Calculated properties

Cu₆Zn₅Ge (P2/m, no. 10), neutral copper vacancy (VCu) (next to 4 Cu, 1 Ge and 7 Zn), supercell size: 24 atoms | HSE06 | DOS within ~0.4 eV of E_F: 0.207 states/eV per atom
Zr₆Al₂P (P6̄2m, no. 189) | PBEsol | DOS within ~0.4 eV of E_F: 1.011 states/eV per atom | modulus of rigidity (Hill average): 57.36 GPa | Young's modulus (Voigt–Reuss–Hill average): 148.4 GPa | elastic stiffness c11: 198.8 GPa | elastic stiffness c12: 74.45 GPa | elastic stiffness c13: 90.14 GPa
MoRh6Ga (P4/mmm) | r2SCAN+D3(BJ) | DOS within ~0.4 eV of E_F: 0.663 states/eV per atom
Ru₃GaAl₂ (Cmmm, no. 65), neutral gallium vacancy (VGa), supercell size: 24 atoms | PBEsol | DOS within ~0.4 eV of E_F: 0.934 states/eV per atom